OH-covered a-SiO<sub>2</sub> with 4.1 OH nm⁻², reaction O-H* + O-Mn(C5H5)* → (O)2Mn* + CpH (later ligand exchange; following O-H* + MnCp2 → O-Mn(C5H5)* + CpH; the grafted Mn is bonded to one O and one OH of the surface), 1.45 nm² cell / ωB97M-V//r2SCAN+rVV10 (remark: r2SCAN+rVV10 missed its lab check on barriers; one patch of a glass that a learned potential made) / energy barrier: 0.82 eV / reverse activation energy from the adsorbed products: 0.71 eV / overall barrier height, largest energy difference between any state and a later, higher one, counting desorption: 1.40 eV